First-principles data

compound, space group, theory, computed band-gap energy [eV]
Zn2HgCd3Te6, Cm, HSEsol, 1.32